First-principles data

fivefold site on the (011̄2) surface of GaF₃, reaction Ga* + 3 F* + SiCl4(g) → Ga vacancy + GaF2Cl(g) + SiFCl3(g) at a top Ga atom (originally bonded to 5 F), 2.01 nm^2 surface supercell by rev-vdW-DF2//r2SCAN+rVV10 (remark: r2SCAN+rVV10 missed its lab check on which materials etch) => overall reaction energy per atom removed 2.85 eV
Pd3P (Pnma), r2SCAN structure, axes c < a < b by PBEsol + Boltzmann transport with a constant mean free path (remark: the same calculation in r2SCAN missed its lab check) => ordinary Hall effect (OHE) coefficient in a weak a-axis magnetic field at 295 K (negative for electrons) 0.676 ×10⁻¹⁰ m³/C, 295 K ordinary Hall coeff. (low field, B along b, − for electrons, + for holes) -1.93 ×10⁻¹⁰ m³/C, R_H (ordinary, B → 0, B ∥ c, T = 295 K, negative if electron-like) -0.045 ×10⁻¹⁰ m³/C, direction-averaged ordinary low-field Hall coefficient R_H at 295 K (negative for electrons) -0.432 ×10⁻¹⁰ m³/C
crystalline SiGe (F-43m) containing 6.25 P_Ge impurities per hundred Ge sites (1.5×10²¹ cm⁻³), ordered-alloy model, periodic arrangement of neutral dopant atoms, cell size and shape as in the undoped r2SCAN bulk by r²SCAN (remark: not checked against measurements; rough, as the carriers share unlike valleys) => mean Δa/a_0 (free cell) -0.355 %, dopant lattice expansion coefficient β = (Δa/a)/N -2.42 Å^3, calculated band gap change due to dopant-induced lattice strain alone -0.016 eV
aqueous cleavage of the Ge-Cl bond of Ge(OH)3-Cl by HF with H3O⁺, 1 M pre-complexed etchant, +3 explicit H2O, associative route by PBE0-D3(BJ)/SMD//B3LYP-D4 (remark: this method missed its lab check; the change with temperature is unreliable) => log10 of the pseudo-first-order Eyring rate constant per bond in s⁻¹ at 80 °C and 1 mol/L preassociated etchant 4.3
surface reaction CHC_ads → C2_ads + H_ads on NiAl(110), Al/Ni termination by RPBE//rev-vdW-DF2 (remark: not checked against measurements) => ΔE_rxn (species adsorbed separately) 0.36 eV
CoSi2, open step along [11-2] on the (111) surface, fluorite structure, unreconstructed, terrace ending in a whole Si-Co-Si layer, one layer high, from the vicinal (375) surface with terraces 9.4 Å wide, lowest-energy edge termination in PBEsol at midway chemical potentials, whose least coordinated atom is Si with 5 neighbours, with 1 more Si atom per period than the crystal and its terraces would have, for the Si atom with 7 neighbours within 2.76 Å by GGA-PBEsol => outward relaxation perpendicular to the vicinal surface relative to the bulk-terminated position -0.01 Å, mean bond-length relaxation (d − d_bulk)/d_bulk -0.5 %
amorphous In2O3, reaction In-O + H2O → In-OH + H-O of one molecule with one In-O bond, at one 2.02 Å bond picked for a low transition state, with the attacked In bonded to 6 O, and the leaving O to 3 In at angles of 98° and 138° to the bond, in the product by r2SCAN+rVV10 (remark: a learned potential made the glass; other bonds change too; the attacked bond doesn't fully break) => d(In–O) between the attacked and leaving atoms 2.08 Å, separation between the In under attack and the incoming molecule's O 2.20 Å, internuclear distance r from the transferred H to the O of the attacking molecule 3.19 Å, r(leaving O···transferred H) 1.05 Å
layer of Cl adatoms on Si-terminated ZrSi₂(021) (lattice parameters c < a < b), cell cross-section 0.92 nm^2 by rev-vdW-DF2 (remark: the surface itself rearranges) => work function at a coverage of 8.7 per nm² 5.08 eV, Δq_Bader per adsorbate (mean, negative for electron gain) at 8.7 nm⁻² -0.70 e
OH-terminated amorphous SiO₂ (4.1 OH nm⁻²), adsorbed product of the step O-H* + (O)2TaCl3* → (O)3TaCl2* + HCl (earlier: TaCl5 binds at O-H and loses Cl as HCl, then the grafted group loses Cl as HCl to another O-H), at a coverage of 0.69/nm² by r2SCAN on r2SCAN+rVV10 geometries (remark: one small patch, and a learned potential made the glass; the surface is metastable, as it has a lower form; the product may have lower forms) => ΔVL on adsorption with respect to the adsorbate-free substrate 0.13 eV
amorphous 2:2:1 indium-gallium-zinc oxide, O atom (of a hydroxyl; neighbours Ga at 1.91 Å (which has 5 O), Zn at 2.08 Å (5 O); H at 0.971 Å; 0.97 Å from the defect) at interstitial H (charge +1; as a hydroxyl; nearest metals Ga at 2.4 Å, Zn at 2.5 Å, Ga at 2.5 Å, Ga at 2.8 Å and In at 2.9 Å) by r2SCAN with half a core hole (remark: such values missed their lab check; a learned potential made the glass; includes a lasting rearrangement of the glass) => O K-edge onset energy relative to that of the same atom in the defect-free cell 2.91 eV, defect-induced shift of the same atom's O K-edge absorption centroid 1.27 eV
MnP-type NiSi(010) with one adsorbed Si atom per cell, 114 Å² surface cell by r²SCAN => d(Ni–Si), mean over bonds between added atoms and substrate 2.61 Å, mean distance between added Si atoms and their bonded Si neighbors in the substrate 2.45 Å
gas-phase reaction In(NMe2)(OH)2 → In(OH)2 + NMe2 by ωB97M(2)//PBE0-D3(BJ) (remark: not checked against measurements) => bond-breaking enthalpy at 298 K 230.2 kJ/mol
gas-phase silylation SiHCl3 + SiHCl3 → SiHCl2SiCl3 + HCl by ωB97X-D3(BJ) => Si-Cl distance (reacting bond in the reactant) 2.03 Å, Si-Cl Mayer bond order (reacting bond in the reactant) 1.22, H-Si distance (reacting bond in the reactant) 1.47 Å, H-Si Mayer bond order (reacting bond in the reactant) 0.94, Hirshfeld charge on the Si in the reactant 0.35 e
the gas-phase dissociative ionization e⁻ + AlMe(iPr) → Al(iPr)⁺ + CH3 + 2 e⁻ by r2SCAN-D4//ωB97X-D3(BJ) (remark: not checked against measurements) => thermochemical onset at 0 K 9.02 eV
La₇Pd₃ intermetallic (P6₃mc, #186), geometry optimized at the r²SCAN level by HSE06 + Boltzmann transport with a constant mean free path (remark: the same calculation in r2SCAN missed its lab check) => ordinary Hall effect (OHE) coefficient in a weak a-axis magnetic field at 295 K (negative for electrons) 5.60 ×10⁻¹⁰ m³/C, R_H (ordinary, B → 0, B ∥ c, T = 295 K, negative if electron-like) -22.0 ×10⁻¹⁰ m³/C, direction-averaged ordinary low-field Hall coefficient R_H at 295 K (negative for electrons) -3.60 ×10⁻¹⁰ m³/C
pair of neutral Mn and La atoms in vacuum, screened-to-unscreened ratio of the internuclear potential, for the lowest state found by scalar-relativistic r2SCAN (remark: not checked against measurements; r2SCAN's free La atom has a configuration that isn't the lowest in CCSD(T)) => Coulomb screening function at an internuclear distance of 1.6 Å 0.000341, Coulomb screening function at an internuclear distance of 1.8 Å -1.06e-05, Coulomb screening function at an internuclear distance of 2 Å -0.000117